First-principles data

Task: estimate the r²SCAN result for AuCa₂Cu (Amm2, #38).
Answer: electrical resistivity at 300 K 12.3 μΩ-cm

Q: What does HSE give for Sc2PbTiO6 (R3) (+1.2% biaxial strain in the (0001) plane)?
A: The calculated minimum direct band gap is 3.917 eV.